Relaxed structures from a DFT study of interstitial O near the interface of amorphous HfO2 on monolayer MoS2

They can include metastable forms and reference structures, such as a clean host or a free molecule. Learned potentials proposed many of the starting structures, and made any amorphous part.

A periodic cell (H8Hf46Mo16O97S32), relaxed in r2SCAN+rVV10:
199
Lattice="12.6898 0 0 0 10.9897 0 0 0 19.6023" pbc="T T T"
S 7.753 1.238 1.44
S 1.369 1.234 1.498
S 4.541 1.228 1.495
S 10.929 1.234 1.509
S 2.949 3.985 1.527
S 6.144 3.993 1.471
S 9.343 3.972 1.483
S 12.514 3.973 1.505
S 1.399 6.717 1.515
S 4.529 6.721 1.547
S 7.728 6.718 1.486
S 10.925 6.717 1.478
S 2.983 9.446 1.49
S 6.148 9.426 1.494
S 9.341 9.485 1.514
S 12.52 9.475 1.491
Mo 2.938 0.284 3.039
Mo 6.183 0.287 2.998
Mo 9.317 0.331 3.039
Mo 4.565 3.091 3.043
Mo 7.732 3.063 3.015
Mo 9.322 5.809 3.031
Mo 7.733 8.543 3.049
Mo 10.934 8.547 3.037
Mo 12.499 0.306 3.069
Mo 1.391 3.049 3.087
Mo 10.918 3.069 3.059
Mo 2.967 5.8 3.096
Mo 6.153 5.804 3.056
Mo 12.501 5.806 3.06
Mo 1.403 8.546 3.062
Mo 4.564 8.555 3.077
S 4.576 1.197 4.463
S 1.382 1.204 4.63
S 7.717 1.238 4.578
S 10.884 1.236 4.612
S 6.164 3.969 4.602
S 9.309 3.982 4.592
S 12.494 3.987 4.624
S 1.384 6.724 4.641
S 4.579 6.719 4.636
S 7.746 6.72 4.604
S 10.895 6.717 4.59
S 2.976 9.467 4.63
S 6.166 9.482 4.614
S 9.334 9.459 4.57
S 12.506 9.452 4.604
S 2.992 3.962 4.65
O 4.668 1.113 5.933
H 8.991 10.121 6.682
H 11.193 7.504 7.022
O 2.414 2.138 7.242
H 8.986 3.451 7.157
O 11.861 10.702 7.239
O 12.002 2.616 7.318
O 9.107 10.82 7.336
H 6.247 5.486 7.438
O 12.092 7.576 7.365
Hf 10.678 1.224 7.537
O 6.67 6.357 7.549
O 1.54 4.823 7.607
O 3.6 6.674 7.638
O 5.283 3.929 7.798
O 4.287 9.858 7.829
O 8.909 2.856 7.922
O 1.876 9.847 7.947
Hf 3.081 0.604 8.292
Hf 3.542 4.771 8.275
O 10.985 5.04 8.343
O 5.109 1.16 8.429
Hf 0.961 2.913 8.352
Hf 12.637 9.353 8.401
O 7.528 9.024 8.485
Hf 0.065 5.888 8.566
Hf 3.221 8.289 8.631
Hf 6.547 2.647 8.679
Hf 5.94 10.265 8.876
O 1.258 7.581 9.051
O 7.476 0.726 9.25
O 0.98 1.167 9.296
Hf 7.169 7.092 9.263
O 10.442 0.758 9.436
O 9.08 6.481 9.424
O 10.672 8.895 9.407
Hf 9.064 10.105 9.407
O 2.931 3.249 9.592
Hf 9.577 4.447 9.611
O 7.441 4.46 9.565
O 5.263 8.144 9.583
O 0.552 4.33 9.905
O 3.674 5.599 10.16
O 3.121 0.216 10.306
O 0.405 9.763 10.357
O 12.165 6.606 10.45
O 5.93 2.603 10.553
O 11.102 3.24 10.576
O 3.02 8.342 10.761
O 5.778 10.62 10.813
Hf 10.185 7.406 10.938
O 8.412 8.59 10.853
O 8.542 2.708 11.011
O 6.467 6.284 11.102
Hf 1.139 0.576 11.184
Hf 0.846 7.999 11.176
Hf 10.291 1.616 11.317
Hf 4.582 7.025 11.3
O 8.855 10.982 11.317
Hf 7.088 1.123 11.437
Hf 2.917 4.047 11.448
O 10.229 5.39 11.378
Hf 6.822 4.225 11.566
Hf 12.174 4.73 11.639
Hf 4.003 10.249 11.855
O 1.487 5.48 11.97
O 1.766 2.353 12.097
O 11.612 8.324 12.131
O 12.024 0.812 12.204
O 4.86 4.311 12.29
O 5.195 8.658 12.493
O 2.04 10.295 12.492
Hf 8.241 9.356 12.765
O 8.185 4.736 13.037
O 9.26 7.451 12.991
O 1.482 7.939 13.036
O 4.51 0.679 13.059
O 6.841 2.494 13.05
O 3.733 6.605 13.145
O 7.124 10.943 13.195
O 9.791 1.751 13.3
O 12.288 3.632 13.372
O 9.937 9.891 13.525
O 12.174 6.206 13.644
O 2.765 4.078 13.689
Hf 1.771 6.129 13.989
Hf 11.165 0.414 14.138
Hf 1.307 2.649 14.142
Hf 11.044 7.998 14.06
O 6.007 6.014 14.196
Hf 8.523 3.074 14.286
Hf 5.007 7.807 14.338
Hf 4.625 4.526 14.444
Hf 8.041 6.346 14.391
O 7.17 8.38 14.394
Hf 1.586 9.51 14.384
Hf 5.879 0.949 14.451
O 12.237 9.643 14.562
O 1.695 0.596 14.673
O 3.539 9.156 14.844
O 4.773 2.565 15.139
O 9.983 6.225 15.131
Hf 11.554 4.837 15.168
O 0.923 4.624 15.325
O 12.433 1.816 15.354
O 1.355 7.591 15.381
O 7.508 1.854 15.547
O 10.175 3.328 15.468
O 7.8 4.587 15.512
O 3.427 5.891 15.477
O 5.693 10.364 15.666
O 10.169 0.598 15.813
O 9.899 8.773 15.873
O 2.25 2.653 16.113
O 11.972 6.622 16.397
O 5.236 7.865 16.369
O 7.838 6.988 16.468
O 5.277 4.563 16.608
Hf 7.075 8.958 16.581
Hf 1.263 0.777 16.72
O 1.624 9.734 16.651
Hf 3.883 9.576 16.848
Hf 11.21 2.152 17.04
Hf 4.218 2.523 17.099
Hf 10.15 7.17 17.099
O 11.819 4.154 17.163
Hf 0.805 7.793 17.242
O 8.065 10.598 17.163
O 3.326 0.591 17.303
Hf 1.21 4.047 17.292
Hf 7.189 5.131 17.324
Hf 10.241 10.245 17.347
O 12.056 0.182 17.416
Hf 3.794 6.055 17.444
Hf 7.732 1.618 17.513
O 1.608 5.99 17.844
O 3.056 7.977 17.807
O 5.783 1.63 17.93
O 11.574 8.523 17.935
O 0.53 2.276 18.017
O 3.236 4.068 18.052
O 5.638 9.524 18.137
O 9.733 1.345 18.198
O 7.808 3.5 18.156
O 9.166 5.711 18.221
O 8.905 8.561 18.228
O 5.676 6.183 18.501
H 5.826 10.41 18.485
H 9.546 4.917 18.616
H 5.84 7.021 18.95
H 8.784 8.424 19.173

A periodic cell (H8Hf46Mo16O97S32), relaxed in r2SCAN+rVV10:
199
Lattice="12.6898 0 0 0 10.9897 0 0 0 19.6023" pbc="T T T"
S 1.297 1.414 1.526
S 4.454 1.419 1.52
S 7.629 1.416 1.498
S 10.828 1.425 1.535
S 9.242 4.144 1.515
S 12.413 4.148 1.52
S 2.873 4.156 1.546
S 6.043 4.155 1.508
S 1.307 6.903 1.506
S 4.446 6.921 1.535
S 7.632 6.908 1.489
S 10.824 6.894 1.479
S 2.895 9.668 1.51
S 6.044 9.672 1.533
S 9.234 9.686 1.506
S 12.422 9.668 1.483
Mo 9.224 5.994 3.041
Mo 7.636 8.739 3.049
Mo 10.834 8.734 3.025
Mo 2.877 0.501 3.083
Mo 6.048 0.507 3.08
Mo 9.219 0.511 3.063
Mo 12.405 0.485 3.077
Mo 1.295 3.239 3.101
Mo 4.469 3.245 3.083
Mo 7.639 3.247 3.057
Mo 10.823 3.254 3.092
Mo 2.882 5.992 3.088
Mo 6.054 5.995 3.058
Mo 12.408 5.991 3.06
Mo 1.306 8.737 3.053
Mo 4.47 8.748 3.083
S 1.279 1.394 4.639
S 4.46 1.416 4.639
S 7.635 1.424 4.626
S 10.795 1.404 4.639
S 6.065 4.17 4.621
S 9.218 4.178 4.623
S 12.402 4.183 4.643
S 1.297 6.913 4.63
S 4.483 6.91 4.632
S 7.646 6.915 4.603
S 10.802 6.91 4.585
S 9.239 9.632 4.569
S 12.409 9.624 4.594
S 2.877 9.651 4.634
S 6.067 9.657 4.638
S 2.896 4.162 4.656
H 8.956 10.135 6.707
H 11.214 7.374 7.001
O 2.44 1.992 7.223
H 9.068 3.409 7.155
O 5.959 0.938 7.286
O 12.054 2.567 7.333
O 11.882 10.644 7.275
H 6.302 5.441 7.398
O 12.098 7.481 7.376
O 9.132 10.8 7.382
O 6.741 6.301 7.526
Hf 10.718 1.185 7.557
O 1.593 4.748 7.605
O 3.641 6.603 7.61
O 5.35 3.884 7.793
O 8.973 2.809 7.916
O 1.841 9.711 7.917
O 4.261 9.84 7.857
Hf 2.903 0.431 8.318
Hf 1.022 2.86 8.341
Hf 3.604 4.712 8.271
O 11.022 4.972 8.339
O 5.035 1.208 8.423
Hf 12.588 9.248 8.415
O 7.579 8.97 8.48
Hf 6.679 2.634 8.618
Hf 0.107 5.807 8.57
Hf 3.254 8.195 8.623
Hf 6.013 10.234 8.743
O 1.3 7.485 9.058
Hf 7.212 7.031 9.248
O 7.51 0.684 9.323
O 1.003 1.085 9.283
O 9.131 6.433 9.431
O 10.695 8.845 9.424
Hf 9.091 10.07 9.437
O 10.47 0.712 9.458
O 7.507 4.407 9.531
O 5.295 8.042 9.529
O 2.961 3.196 9.571
Hf 9.63 4.401 9.623
O 0.584 4.254 9.905
O 3.706 5.544 10.148
O 3.128 0.185 10.309
O 0.445 9.688 10.35
O 12.187 6.544 10.444
O 5.976 2.557 10.498
O 11.135 3.185 10.591
O 3.064 8.289 10.746
O 5.76 10.559 10.704
O 8.441 8.537 10.86
O 8.565 2.663 11.02
Hf 10.214 7.347 10.96
O 6.509 6.209 11.078
Hf 1.146 0.511 11.204
Hf 0.884 7.923 11.175
Hf 10.297 1.572 11.338
Hf 4.633 6.968 11.282
O 8.88 10.932 11.346
Hf 7.065 1.045 11.407
Hf 2.946 3.99 11.437
O 10.264 5.334 11.395
Hf 6.856 4.148 11.549
Hf 12.207 4.671 11.648
Hf 4.046 10.188 11.821
O 1.52 5.432 11.957
O 1.783 2.298 12.083
O 11.652 8.262 12.136
O 12.043 0.749 12.21
O 4.891 4.245 12.273
O 5.242 8.602 12.468
O 2.079 10.244 12.482
Hf 8.275 9.301 12.771
O 4.57 0.637 12.996
O 6.867 2.433 13.039
O 8.207 4.679 13.034
O 9.296 7.392 12.995
O 1.526 7.885 13.03
O 3.771 6.549 13.127
O 7.121 10.862 13.169
O 9.823 1.695 13.319
O 12.316 3.572 13.373
O 9.971 9.827 13.539
O 12.209 6.144 13.638
O 2.793 4.021 13.673
Hf 1.807 6.073 13.985
Hf 1.336 2.594 14.14
Hf 11.08 7.937 14.072
Hf 11.195 0.352 14.152
O 6.037 5.958 14.186
Hf 8.545 3.019 14.282
Hf 5.041 7.753 14.322
Hf 5.907 0.893 14.437
Hf 4.657 4.468 14.432
Hf 8.071 6.286 14.392
O 7.201 8.319 14.391
Hf 1.623 9.454 14.378
O 12.274 9.583 14.564
O 1.724 0.542 14.662
O 3.577 9.109 14.828
O 4.792 2.502 15.123
O 10.012 6.166 15.134
Hf 11.582 4.779 15.168
O 0.954 4.565 15.319
O 12.46 1.758 15.353
O 1.395 7.535 15.373
O 7.532 1.785 15.533
O 10.198 3.273 15.47
O 7.824 4.529 15.511
O 3.456 5.828 15.464
O 5.725 10.311 15.663
O 10.195 0.537 15.822
O 9.933 8.714 15.884
O 2.276 2.595 16.106
O 12.006 6.575 16.378
O 5.262 7.804 16.35
O 7.867 6.932 16.472
O 5.304 4.503 16.593
Hf 7.102 8.897 16.579
O 1.659 9.679 16.638
Hf 1.292 0.722 16.715
Hf 3.917 9.519 16.84
Hf 11.236 2.096 17.041
Hf 4.248 2.465 17.091
Hf 10.188 7.112 17.107
O 11.848 4.102 17.158
Hf 0.842 7.738 17.238
O 8.092 10.53 17.173
O 3.356 0.533 17.292
Hf 1.241 3.99 17.288
Hf 7.214 5.073 17.326
O 12.088 0.125 17.415
Hf 3.821 5.996 17.436
Hf 10.273 10.187 17.365
Hf 7.758 1.555 17.504
O 1.64 5.932 17.838
O 3.085 7.92 17.793
O 5.812 1.574 17.915
O 11.624 8.463 17.934
O 0.556 2.221 18.01
O 3.265 4.007 18.044
O 7.838 3.439 18.143
O 5.673 9.429 18.134
O 9.759 1.283 18.198
O 9.186 5.658 18.221
O 8.969 8.504 18.252
O 5.685 6.109 18.504
H 5.87 10.29 18.533
H 9.561 4.868 18.629
H 5.847 6.926 18.991
H 8.838 8.324 19.188

A periodic cell (H8Hf46Mo16O97S32), relaxed in r2SCAN+rVV10:
199
Lattice="12.6898 0 0 0 10.9897 0 0 0 19.6023" pbc="T T T"
S 1.296 1.419 1.528
S 4.453 1.424 1.521
S 7.628 1.421 1.5
S 10.826 1.43 1.537
S 9.241 4.149 1.517
S 2.871 4.161 1.547
S 6.042 4.16 1.51
S 12.411 4.153 1.522
S 1.305 6.908 1.508
S 4.445 6.926 1.537
S 7.631 6.913 1.49
S 10.823 6.899 1.481
S 2.893 9.673 1.511
S 6.043 9.677 1.534
S 9.233 9.692 1.507
S 12.421 9.673 1.484
Mo 9.223 5.999 3.043
Mo 10.832 8.739 3.026
Mo 2.875 0.506 3.085
Mo 6.046 0.513 3.082
Mo 9.217 0.516 3.065
Mo 12.403 0.491 3.079
Mo 1.293 3.243 3.103
Mo 4.467 3.25 3.085
Mo 7.637 3.252 3.059
Mo 10.822 3.259 3.094
Mo 2.881 5.998 3.09
Mo 6.053 6 3.06
Mo 12.406 5.996 3.061
Mo 1.304 8.742 3.054
Mo 7.635 8.744 3.05
Mo 4.468 8.753 3.085
S 1.277 1.399 4.641
S 4.459 1.421 4.641
S 7.634 1.429 4.628
S 10.793 1.408 4.641
S 6.063 4.176 4.623
S 9.216 4.183 4.625
S 12.401 4.188 4.645
S 1.296 6.918 4.631
S 4.481 6.915 4.634
S 7.644 6.92 4.604
S 10.8 6.916 4.587
S 9.237 9.637 4.57
S 12.408 9.629 4.595
S 2.876 9.656 4.636
S 6.065 9.662 4.639
S 2.894 4.167 4.658
H 8.956 10.133 6.709
H 11.214 7.374 7.001
O 2.439 1.99 7.225
H 9.066 3.409 7.158
O 5.957 0.936 7.288
O 12.053 2.566 7.336
O 11.88 10.642 7.277
H 6.301 5.44 7.4
O 12.098 7.479 7.378
O 9.13 10.799 7.385
O 6.74 6.299 7.528
Hf 10.716 1.185 7.56
O 1.591 4.747 7.608
O 3.641 6.601 7.613
O 5.348 3.882 7.796
O 8.971 2.808 7.918
O 1.84 9.71 7.919
O 4.259 9.838 7.859
Hf 2.902 0.429 8.32
Hf 1.021 2.858 8.344
Hf 3.603 4.711 8.274
O 11.02 4.971 8.341
O 5.034 1.206 8.426
Hf 12.586 9.246 8.417
O 7.577 8.968 8.482
Hf 6.678 2.632 8.621
Hf 0.105 5.806 8.572
Hf 3.252 8.193 8.625
Hf 6.012 10.232 8.746
O 1.298 7.483 9.061
O 7.509 0.682 9.325
O 1.001 1.084 9.285
Hf 7.21 7.029 9.251
O 9.129 6.432 9.434
O 10.694 8.844 9.426
Hf 9.089 10.069 9.44
O 10.469 0.711 9.461
O 7.506 4.405 9.534
O 5.294 8.04 9.531
O 2.96 3.195 9.574
Hf 9.628 4.4 9.625
O 0.582 4.252 9.907
O 3.705 5.543 10.151
O 3.127 0.183 10.311
O 12.186 6.542 10.446
O 0.443 9.687 10.352
O 5.974 2.556 10.5
O 11.133 3.183 10.594
O 3.063 8.287 10.748
O 5.759 10.558 10.707
O 8.439 8.536 10.862
O 8.563 2.661 11.023
Hf 10.213 7.345 10.962
O 6.508 6.207 11.08
Hf 1.145 0.509 11.206
Hf 0.882 7.922 11.177
Hf 10.296 1.571 11.341
Hf 4.631 6.966 11.284
O 8.879 10.93 11.348
Hf 7.064 1.044 11.409
Hf 2.945 3.988 11.44
O 10.262 5.332 11.398
Hf 6.855 4.147 11.551
Hf 12.206 4.67 11.65
Hf 4.044 10.186 11.823
O 1.519 5.43 11.96
O 1.782 2.296 12.085
O 11.651 8.26 12.139
O 12.041 0.747 12.213
O 4.889 4.243 12.276
O 5.24 8.6 12.471
O 2.077 10.241 12.483
Hf 8.274 9.299 12.773
O 4.568 0.635 12.999
O 6.866 2.43 13.041
O 8.206 4.677 13.036
O 9.294 7.39 12.998
O 1.524 7.882 13.032
O 3.769 6.547 13.129
O 7.119 10.86 13.171
O 9.821 1.693 13.322
O 12.314 3.569 13.375
O 9.97 9.825 13.541
O 12.207 6.142 13.64
O 2.792 4.019 13.676
Hf 1.806 6.071 13.988
Hf 1.335 2.592 14.143
Hf 11.078 7.935 14.074
Hf 11.193 0.35 14.154
O 6.035 5.956 14.188
Hf 8.543 3.017 14.285
Hf 5.04 7.751 14.324
Hf 5.905 0.891 14.439
Hf 4.656 4.466 14.435
Hf 8.069 6.284 14.395
O 7.199 8.318 14.394
Hf 1.621 9.452 14.38
O 12.272 9.581 14.567
O 1.722 0.54 14.664
O 3.575 9.107 14.831
O 4.791 2.5 15.126
O 10.01 6.164 15.136
Hf 11.581 4.777 15.171
O 0.953 4.563 15.321
O 12.459 1.756 15.356
O 1.394 7.533 15.375
O 7.531 1.783 15.536
O 10.197 3.271 15.473
O 7.822 4.527 15.513
O 3.454 5.826 15.466
O 5.723 10.309 15.665
O 10.193 0.535 15.825
O 9.932 8.712 15.887
O 2.275 2.593 16.109
O 12.005 6.572 16.381
O 5.26 7.801 16.353
O 7.865 6.931 16.475
O 5.303 4.501 16.596
Hf 7.1 8.895 16.582
O 1.657 9.677 16.641
Hf 1.29 0.72 16.717
Hf 3.915 9.517 16.842
Hf 11.235 2.094 17.044
Hf 4.246 2.462 17.094
Hf 10.187 7.11 17.109
O 11.847 4.1 17.161
Hf 0.841 7.736 17.24
O 8.091 10.527 17.175
O 3.355 0.531 17.295
Hf 1.24 3.988 17.291
Hf 7.212 5.071 17.329
O 12.086 0.123 17.418
Hf 3.819 5.994 17.439
Hf 10.272 10.184 17.367
Hf 7.757 1.553 17.506
O 1.638 5.93 17.841
O 3.083 7.918 17.796
O 5.811 1.57 17.918
O 11.623 8.46 17.937
O 0.554 2.219 18.012
O 3.264 4.004 18.046
O 7.836 3.437 18.145
O 5.67 9.428 18.136
O 9.758 1.28 18.2
O 9.184 5.656 18.224
O 8.969 8.502 18.256
O 5.683 6.106 18.506
H 5.867 10.291 18.532
H 9.559 4.867 18.633
H 5.845 6.921 18.997
H 8.839 8.32 19.192

A periodic cell (H8Hf46Mo16O97S32), relaxed in r2SCAN+rVV10:
199
Lattice="12.6898 0 0 0 10.9897 0 0 0 19.6023" pbc="T T T"
S 1.322 1.298 1.501
S 4.474 1.311 1.509
S 7.648 1.306 1.476
S 10.847 1.317 1.513
S 2.896 4.054 1.516
S 6.06 4.06 1.477
S 9.266 4.053 1.479
S 12.431 4.054 1.483
S 1.328 6.81 1.49
S 4.462 6.825 1.526
S 7.652 6.817 1.475
S 10.846 6.804 1.461
S 2.918 9.565 1.507
S 6.064 9.562 1.531
S 9.255 9.582 1.505
S 12.444 9.562 1.473
Mo 9.24 0.412 3.05
Mo 7.663 3.151 3.017
Mo 6.076 5.893 3.038
Mo 9.247 5.896 3.018
Mo 12.428 5.892 3.035
Mo 1.326 8.636 3.047
Mo 7.658 8.638 3.048
Mo 10.856 8.634 3.018
Mo 2.898 0.398 3.076
Mo 6.069 0.404 3.066
Mo 12.426 0.385 3.057
Mo 1.31 3.133 3.058
Mo 4.49 3.145 3.062
Mo 10.844 3.156 3.056
Mo 2.897 5.887 3.067
Mo 4.488 8.643 3.083
S 1.294 1.3 4.615
S 4.486 1.322 4.631
S 7.655 1.338 4.604
S 10.818 1.317 4.614
S 2.894 4.049 4.612
S 6.101 4.065 4.585
S 9.239 4.075 4.59
S 12.424 4.079 4.607
S 1.314 6.805 4.613
S 4.5 6.792 4.622
S 7.669 6.804 4.588
S 10.826 6.804 4.57
S 2.895 9.549 4.633
S 9.262 9.536 4.565
S 12.43 9.532 4.586
S 6.087 9.557 4.635
H 8.981 10.117 6.684
O 4.513 3.754 6.833
H 11.268 7.49 6.937
O 2.328 1.956 7.165
H 9.003 3.405 7.174
O 12.004 2.617 7.332
O 11.909 10.683 7.253
H 6.388 5.534 7.4
O 12.131 7.554 7.364
O 9.143 10.79 7.356
Hf 10.717 1.192 7.53
O 6.737 6.429 7.543
O 1.532 4.81 7.585
O 3.579 6.741 7.605
O 4.297 9.882 7.825
O 8.947 2.811 7.942
O 5.533 4.039 7.865
O 1.896 9.856 8.007
Hf 3.498 4.845 8.193
Hf 3.103 0.602 8.329
O 5.21 1.176 8.254
Hf 0.992 2.873 8.317
O 10.995 5.018 8.362
Hf 12.655 9.324 8.422
O 7.556 9.022 8.49
Hf 0.066 5.866 8.574
Hf 6.722 2.531 8.732
Hf 3.228 8.316 8.652
Hf 5.972 10.249 8.852
O 1.271 7.562 9.066
O 7.528 0.681 9.264
O 0.994 1.176 9.339
Hf 7.201 7.107 9.286
O 10.469 0.723 9.439
O 10.707 8.856 9.423
Hf 9.109 10.069 9.419
O 2.979 3.23 9.498
O 9.093 6.444 9.458
O 7.458 4.412 9.559
Hf 9.601 4.42 9.637
O 5.282 8.153 9.577
O 0.599 4.3 9.904
O 3.681 5.6 10.161
O 3.163 0.231 10.335
O 0.428 9.741 10.378
O 5.97 2.534 10.549
O 12.18 6.572 10.458
O 11.129 3.211 10.584
O 3.04 8.34 10.774
O 5.801 10.613 10.788
O 8.432 8.555 10.857
O 8.558 2.657 10.982
Hf 10.211 7.366 10.963
O 6.476 6.251 11.09
Hf 1.164 0.553 11.206
Hf 0.863 7.968 11.188
Hf 10.323 1.581 11.317
Hf 4.594 7.008 11.292
O 8.882 10.943 11.329
Hf 2.925 4.026 11.386
O 10.259 5.352 11.399
Hf 7.116 1.078 11.484
Hf 6.822 4.191 11.564
Hf 12.21 4.696 11.643
Hf 4.039 10.228 11.865
O 1.509 5.466 11.961
O 1.785 2.341 12.083
O 11.636 8.294 12.142
O 12.048 0.786 12.215
O 4.866 4.263 12.261
O 5.233 8.638 12.493
O 2.084 10.277 12.505
Hf 8.27 9.316 12.779
O 8.196 4.7 13.024
O 9.288 7.416 12.996
O 1.51 7.919 13.04
O 4.57 0.659 13.054
O 6.866 2.464 13.057
O 3.759 6.583 13.133
O 7.159 10.903 13.225
O 9.806 1.719 13.294
O 12.314 3.603 13.373
O 9.965 9.854 13.534
O 12.202 6.176 13.641
O 2.784 4.061 13.668
Hf 1.799 6.102 13.986
Hf 11.187 0.385 14.147
Hf 1.336 2.629 14.14
Hf 11.074 7.966 14.08
O 6.028 5.975 14.177
Hf 8.548 3.047 14.292
Hf 5.032 7.774 14.334
Hf 4.641 4.492 14.431
Hf 8.061 6.31 14.392
O 7.195 8.34 14.397
Hf 1.617 9.486 14.391
Hf 5.909 0.917 14.48
O 12.264 9.618 14.568
O 1.722 0.575 14.671
O 3.571 9.134 14.842
O 4.79 2.533 15.134
O 10.002 6.189 15.131
Hf 11.58 4.809 15.166
O 0.95 4.598 15.322
O 12.455 1.789 15.351
O 1.389 7.564 15.381
O 10.201 3.298 15.462
O 7.819 4.555 15.508
O 3.454 5.863 15.465
O 7.537 1.823 15.552
O 5.718 10.33 15.684
O 10.188 0.568 15.816
O 9.92 8.739 15.877
O 2.272 2.631 16.11
O 11.995 6.611 16.373
O 5.258 7.826 16.363
O 7.86 6.951 16.468
O 5.297 4.533 16.594
Hf 7.101 8.917 16.595
O 1.65 9.71 16.648
Hf 1.287 0.754 16.718
Hf 3.912 9.549 16.851
Hf 11.233 2.125 17.041
Hf 4.239 2.501 17.099
Hf 10.174 7.137 17.104
O 11.841 4.134 17.157
Hf 0.831 7.77 17.241
O 8.087 10.562 17.167
O 3.35 0.565 17.296
Hf 1.233 4.024 17.292
Hf 7.207 5.097 17.327
O 12.079 0.154 17.412
Hf 3.817 6.031 17.438
Hf 10.265 10.215 17.355
Hf 7.752 1.583 17.523
O 1.629 5.966 17.835
O 3.078 7.951 17.801
O 5.802 1.604 17.918
O 11.599 8.492 17.933
O 0.548 2.252 18.011
O 3.257 4.046 18.045
O 5.669 9.454 18.146
O 9.756 1.312 18.196
O 7.832 3.467 18.15
O 9.181 5.68 18.218
O 8.934 8.527 18.232
O 5.688 6.135 18.5
H 5.865 10.315 18.546
H 9.556 4.896 18.637
H 5.852 6.944 18.999
H 8.803 8.375 19.174
